DFT results

Within r2SCAN meta-GGA, CaCu2O2 in I41/amd is found to have a density of 5.07 g/cm³, an energy above competing phases of 71 meV/atom and a cohesive energy of 4.65 eV/atom.
In experiments on TiSi (Pnma), the density is 4.34 g/cm³ (orthorhombic, printed as specific gravity). Within r2SCAN meta-GGA, FeB-type TiSi in Pnma is found to have a density of 4.28 g/cm³, an energy above competing phases of -45 meV/atom, a cohesive energy of 5.47 eV/atom and a states at Fermi level of 0.24 per eV per atom.
In experiments on FeSbTe (P21/c), the density is 7.97 g/cm³ (arsenopyrite type, 298 K, X-ray density). Within r2SCAN meta-GGA, FeSbTe in P21/c is found to have a density of 7.91 g/cm³, an energy above competing phases of 82 meV/atom, a cohesive energy of 3.17 eV/atom and a states at Fermi level of 0.13 per eV per atom.
Within r2SCAN meta-GGA, Li2Tl in Cmcm is found to have a density of 6.38 g/cm³, an energy above competing phases of -8 meV/atom, a cohesive energy of 2.02 eV/atom and a states at Fermi level of 0.27 per eV per atom.
Within r2SCAN meta-GGA, Pd7AuAs2 in I4/mmm is found to have a density of 11.17 g/cm³, an energy above competing phases of 29 meV/atom, a cohesive energy of 4.07 eV/atom and a states at Fermi level of 0.51 per eV per atom.
Experimentally, CaO2 (I4/mmm) has a density of 3.23 g/cm³. CaO2 (calcium dioxide) in I4/mmm was studied in r2SCAN meta-GGA, where its density equals 3.33 g/cm³, its energy above competing phases equals 80 meV/atom and its cohesive energy equals 4.67 eV/atom.
Within r2SCAN meta-GGA, Hf2TcIn in P4/mmm is found to have a density of 12.21 g/cm³, an energy above competing phases of -12 meV/atom, a cohesive energy of 5.80 eV/atom and a states at Fermi level of 0.22 per eV per atom.
Within r2SCAN meta-GGA, Ti6GaC4 in Cmcm is found to have a density of 5.11 g/cm³, an energy above competing phases of 16 meV/atom, a cohesive energy of 6.48 eV/atom and a states at Fermi level of 0.41 per eV per atom.
HfZn5 in Cmmm was studied in r2SCAN meta-GGA, where its density equals 9.11 g/cm³, its energy above competing phases equals 52 meV/atom, its cohesive energy equals 2.43 eV/atom and its states at Fermi level equals 0.32 per eV per atom.
Within r2SCAN meta-GGA, ordered BeSnAs0.5P1.5 in C2 is found to have a density of 4.29 g/cm³, an energy above competing phases of 6 meV/atom and a cohesive energy of 3.67 eV/atom.
NaWO3 in Pm-3m was studied in r2SCAN meta-GGA, where its density equals 7.27 g/cm³, its energy above competing phases equals 4 meV/atom, its cohesive energy equals 5.80 eV/atom and its states at Fermi level equals 0.19 per eV per atom.
Nb5Sn in C2/m was studied in r2SCAN meta-GGA, where its density equals 8.70 g/cm³, its energy above competing phases equals 68 meV/atom, its cohesive energy equals 5.99 eV/atom and its states at Fermi level equals 0.92 per eV per atom.
Within r2SCAN meta-GGA, monoclinic aluminum orthoniobate in C2/m is found to have a density of 4.33 g/cm³, an energy above competing phases of -27 meV/atom and a cohesive energy of 6.66 eV/atom.
MgNi2P in Pnma was studied in r2SCAN meta-GGA, where its density equals 5.71 g/cm³, its energy above competing phases equals -14 meV/atom, its cohesive energy equals 4.18 eV/atom and its states at Fermi level equals 0.35 per eV per atom.
MgCd2S3 in Cmc21 was studied in r2SCAN meta-GGA, where its density equals 3.91 g/cm³, its energy above competing phases equals 8 meV/atom and its cohesive energy equals 3.21 eV/atom.
Within r²SCAN+rVV10, AlGeSe in R-3m is found to have a density of 4.08 g/cm³, an energy above competing phases of 12 meV/atom and a cohesive energy of 4.08 eV/atom.
Within r2SCAN meta-GGA, V-phase Sc2AlSi2 is found to have a density of 3.32 g/cm³, an energy above competing phases of -25 meV/atom, a cohesive energy of 4.94 eV/atom and a states at Fermi level of 0.31 per eV per atom.
Within r2SCAN meta-GGA, HfMn6Sn6 in P6/mmm is found to have a density of 8.37 g/cm³, an energy above competing phases of 15 meV/atom, a cohesive energy of 3.56 eV/atom and a states at Fermi level of 0.77 per eV per atom.
CrTiN2 in R-3m was studied in r2SCAN meta-GGA, where its density equals 5.79 g/cm³, its energy above competing phases equals 29 meV/atom, its cohesive energy equals 5.81 eV/atom and its states at Fermi level equals 0.25 per eV per atom.
Within r2SCAN meta-GGA, CaLa5Se8 in I-4 is found to have a density of 6.05 g/cm³, an energy above competing phases of 18 meV/atom, a cohesive energy of 5.31 eV/atom and a states at Fermi level of 0.58 per eV per atom.
Within r2SCAN meta-GGA, Ni2PtSi in I4/mcm is found to have a density of 11.83 g/cm³, an energy above competing phases of 19 meV/atom, a cohesive energy of 5.40 eV/atom and a states at Fermi level of 0.27 per eV per atom.
KGdThTe6 in Amm2 was studied in r2SCAN meta-GGA, where its density equals 5.96 g/cm³, its energy above competing phases equals 26 meV/atom and its cohesive energy equals 3.94 eV/atom.
In experiments on Pt3Si (Pnma), the density is 17.19 g/cm³ (β, CFe3 type). Within r2SCAN meta-GGA, orthorhombic Pt3Si is found to have a density of 17.17 g/cm³, an energy above competing phases of 72 meV/atom, a cohesive energy of 5.96 eV/atom and a states at Fermi level of 0.23 per eV per atom.
Measurements on TiAl3 (I4/mmm) find a density of 3.4 g/cm³. Within r2SCAN meta-GGA, L12 titanium trialuminide in Pm-3m is found to have a density of 3.45 g/cm³, an energy above competing phases of 33 meV/atom, a cohesive energy of 4.27 eV/atom and a states at Fermi level of 0.55 per eV per atom.